DFT results

Y$_2$PtIn (P4/mmm, no. 123) by r²SCAN -> shortest Y–Pt bond length 3.01 Å, shortest Y–In bond length 3.31 Å
CaPbMgO$_4$ (Imma, no. 74) by HSE -> theoretical E$_g$ 2.60 eV
Rb$_2$MnSe$_3$ (Cmcm, no. 63) by r2SCAN+rVV10 -> E$_{form}$ -1.05 eV/atom
HfNbGe (I4/mmm, no. 139) by r²SCAN -> volume 18.2 A^3/atom